Calculated properties

1. 2H-MoS₂ in P6₃/mmc, No. 194, defect pair of S-site O and Mo-site W, 2H polytype, at the measured lattice, charge 0, Cs symmetry, local vibrational mode: the highest of 3: GGA-PBEsol harmonic wavenumber 545 cm-1
2. In-Ga-Zn oxide (amorphous, 3:2:1 metal atomic ratio), O atom (bonded to 3 In and 1 Ga; 3.91 Å from the defect) at an O vacancy holding one H (charge -1; as H on metal; the missing O was bonded to 3 In and 1 Ga; nearest metals Ga at 2.0 Å, In at 2.3 Å, In at 2.3 Å, In at 2.8 Å and Zn at 3.5 Å): LAK on r2SCAN geometries (remark: such values missed their lab check; a learned potential made the glass; it may ionize in a larger cell; metals trap two of the electrons, and in HSE06 such forms are almost never as stable as charge +1; includes a lasting rearrangement of the glass; the sign means little, as η is near 1) quadrupole coupling C_Q of ¹⁷O -1.31 MHz
3. monoclinic HfO₂ in P2₁/c, No. 14, Hf-site Ta, charge -1, spin 1, about C1 symmetry, nucleus: Hf with 7 O at 2.06 to 2.25 Å, 3.39 Å from the atom with the most spin: r2SCAN on HSE06 geometries (remark: hardly checked against measurements for such a metal; the isotropic part lacks core polarization) isotropic ¹⁷⁷Hf hyperfine coupling a 5.42 MHz, axial ¹⁷⁷Hf hyperfine coupling b (A∥ = a + 2b) -0.20 MHz
4. aluminum (111) surface, bare before adsorption, with 7.3 × 10¹⁴ N atoms/cm² adsorbed, surface area of 0.83 nm² per cell: r2SCAN+rVV10 (remark: a rebuilt layer, which a real surface needn't reach) mean Bader charge before the modification (surface Al bonded to 1 N of the added atoms) 0.01 e, mean length of the intact back bonds to Al before the modification (surface Al bonded to 1 N of the added atoms) 2.833 Å, mean length of the intact back bonds to Al after the modification (surface Al bonded to 1 N of the added atoms) 2.863 Å